DD-PBE0 on HSE06 geometries run on wurtzite GaN (P63mc), Cd on Ga's site next to Fe on Ga's site, charge -1, spin 5/2, about Cs symmetry, nucleus: Cd with 4 N at 2.17 to 2.19 Å, part of the defect, 3.19 Å from the atom with the most spin (remark: the isotropic part lacks core polarization) finished: Fermi contact coupling constant of ¹¹¹Cd = -4.47 MHz, anisotropic ¹¹¹Cd hyperfine coupling constant b (A∥ = a + 2b) = -1.85 MHz